Computed values

When TiV3In2Ge2 [P3m1, trigonal] is calculated with PET-OMat-S (machine-learned potential), the volume is 18.1 Å³/atom.
We ran r²SCAN on YGa3 [I4/mmm, tetragonal] and found that its density is 6.334 g/cm³, its mean distance to the nearest neighbour is 2.788 Å, its lattice constant a is 7.385 Å, its lattice constant c is 11.46 Å and its mean distance from the Ga site to its 5 nearest neighbours is 2.745 Å.
We ran DFT-LDA on Y4N2STeSe [P-1, triclinic] (P-1 order with 80% unlike pairs) (remark: doubtful: it includes the strain energy of another functional's geometry) and found that its energy relative to the Cm order is 1.840 meV/atom.
When Ti2NbAl [P4/mmm, tetragonal] (on the lattice of Ti2MoAl) is calculated with GGA-PBEsol, the density of states within about 0.2 eV of the Fermi level is 1.000 states/eV per atom, the mean Fermi velocity is 3.428 10⁵ m/s, the shear modulus (Hill average) is 60.83 GPa, the Young's modulus (Hill average) is 161.1 GPa, the elastic constant C11 is 206.6 GPa and the elastic constant C12 is 144.7 GPa.